Simulation summary

Within r²SCAN+SOC, Ag substituting for Cu in Heusler HfCu2Al (space group Fm-3m) (1 in 16) is found to have a mean density of states in a window of roughly ±0.4 eV centred on EF of 0.284 states/eV per atom.
Within DFT-r2SCAN, a neutral Au vacancy (site 1 of 5) in Au12Ag3Zn (space group P4/mmm) (32-atom cell) is found to have a mean density of states in a window of roughly ±0.4 eV centred on EF of 0.280 states/eV per atom.
Al8Co3Cu2Ni2Pt (space group I4mm, #107) was studied in GAM, where its mean density of states in a window of roughly ±0.4 eV centred on EF equals 0.357 states/eV per atom, its degree of spin polarisation around EF equals 5.49 % and its maximum atom-resolved spin moment equals 0.888 μB.
Within vdW-DF-C09, Ag4Cd6Sr (space group P-6m2, #187) is found to have a mean density of states in a window of roughly ±0.4 eV centred on EF of 0.395 states/eV per atom.
Within DFT (LDA), AlMg5Pd (space group P4/mmm, #123) is found to have a mean density of states in a window of roughly ±0.4 eV centred on EF of 0.363 states/eV per atom.
Within DFT-PBEsol, a substitutional indium impurity at the silicon site (In_Si) in NiSi (space group Pmmn, #59) (1 in every 16 substituted) is found to have a mean density of states in a window of roughly ±0.4 eV centred on EF of 0.269 states/eV per atom.
Within DFT-HSE06, a neutral platinum vacancy defect (v_Pt) (next to 8 Pt and 4 Y) in GaPt6Y (space group P4/mmm, #123) (32 atoms per supercell) is found to have a mean density of states in a window of roughly ±0.4 eV centred on EF of 0.488 states/eV per atom.
Ga3La2SnZn4 (space group C222, #21) was studied in SOGGA, where its mean density of states in a window of roughly ±0.4 eV centred on EF equals 0.280 states/eV per atom.
A substitutional tungsten impurity at the titanium site (W_Ti) (site 2 of 2) in C2PSnTi4 (space group P-6m2, #187) (1 in every 16 substituted) was studied in r²SCAN+SOC, where its mean density of states in a window of roughly ±0.4 eV centred on EF equals 0.362 states/eV per atom.
AsIr4La2P3 (space group P-4m2, #115) was studied in vdW-DF3-opt1, where its mean density of states in a window of roughly ±0.4 eV centred on EF equals 0.488 states/eV per atom.
Si2Ta (space group P3212, #153) was studied in DFT (LDA), where its mean density of states in a window of roughly ±0.4 eV centred on EF equals 0.301 states/eV per atom.
1T-PtSe2 (space group P-3m1, #164) was studied in r²SCAN+rVV10, where its mean density of states in a window of roughly ±0.4 eV centred on EF equals 0.213 states/eV per atom.
Within HISS, Sc5Rh6Ga (space group Immm) is found to have a mean density of states in a window of roughly ±0.4 eV centred on EF of 0.185 states/eV per atom.
The neutral argon interstitial (Ar_i) in Sn4Zn (space group C2/c, #15) (30 atoms per supercell) was studied in DFT-r2SCAN (remark: doubtful: the cells may differ in a second way, such as a distortion that only some of them made, so their differences needn't come from the stated change), where its mean density of states in a window of roughly ±0.4 eV centred on EF equals 0.421 states/eV per atom.
AlGeSc (space group P4/nmm, #129) was studied in DFT (LDA), where its mean density of states in a window of roughly ±0.4 eV centred on EF equals 0.514 states/eV per atom.
Within TASK, Mo3Nb3Pt4W6 (space group Fmm2, #42) is found to have a mean density of states in a window of roughly ±0.4 eV centred on EF of 0.826 states/eV per atom.
SrRh2B2 (space group Fddd) was studied in WC, where its mean density of states in a window of roughly ±0.4 eV centred on EF equals 0.247 states/eV per atom.
Np (space group P4/nmm, #129) was studied in SOGGA, where its mean density of states in a window of roughly ±0.4 eV centred on EF equals 2.543 states/eV per atom.
Within MVS, a neutral Cu interstitial in TiGaF6 (space group R-3) (32-atom cell) (remark: doubtful: the cells may differ in a second way, such as a distortion that only some of them made, so their differences needn't come from the stated change) is found to have a mean density of states in a window of roughly ±0.4 eV centred on EF of 0.190 states/eV per atom.
Within DFT-PBEsol, Al3Ba6GaGe2Si2 (space group P1, #1) is found to have a mean density of states in a window of roughly ±0.4 eV centred on EF of 0.516 states/eV per atom and an enthalpy of mixing ΔH_mix from the C2/c end members Ba3Al2GeSi and Ba3Ga2GeSi of -0.446 meV per atom.
A substitutional copper impurity at the gallium site (Cu_Ga) in CGaTi2 MAX phase (space group P63/mmc, #194) (12.5% Cu substitution) was studied in mBEEF, where its mean density of states in a window of roughly ±0.4 eV centred on EF equals 0.457 states/eV per atom.
Ag7Cu4PdTa4 (space group I4mm, #107) was studied in N12, where its mean density of states in a window of roughly ±0.4 eV centred on EF equals 0.522 states/eV per atom.
IrLa2Pd (space group P4/mmm, #123) was studied in optB88-vdW, where its mean density of states in a window of roughly ±0.4 eV centred on EF equals 0.619 states/eV per atom.
A neutral platinum vacancy defect (v_Pt) in Ca6PtRh (space group P-31c, #163) (32 atoms per supercell) was studied in DFT-PBEsol, where its mean density of states in a window of roughly ±0.4 eV centred on EF equals 0.603 states/eV per atom.